With PET-OMat-S (machine-learned potential), we obtain for Zn4SSe2Te (space group Fmm2) a total energy with respect to the I-4-ordered phase of -6.016 meV atom⁻¹.

With PET-OMat-S (machine-learned potential), we obtain for HgIn2Te4 (space group Fmm2) a total energy with respect to the I-4-ordered phase of 2.080 meV atom⁻¹.